{"compound": "ordered Hf0.75Zr0.25O2", "space_group": "Pmm2", "system": "neutral vacant O site (Vac_O) (site 6 of 6), 24-atom cell, from the pure elements", "method": "SevenNet-0 (machine-learned potential)", "formation energy [eV]": 6.28}
{"compound": "calcite-type GaBO3", "space_group": "R-3c", "system": "neutral vacant Ga site (Vac_Ga), 40-atom cell, from the pure elements", "method": "DFT (PBE)", "formation energy [eV]": 9.54}